DFT results

Compound	Space group	System	Theory	Shortest oxygen-molybdenum distance [angstrom]
Mo	Im-3m	substitutional-interstitial Ta-O pair (Ta on the Mo site), 108-site supercell, 3.76 Å apart, sharing no host neighbours, O beside 4 Mo	r2SCAN	1.94